DFT (r2SCAN) gives Sc_Zr in Zr2ON2 (Iba2) a defect's Huang-Rhys factor of 7.0.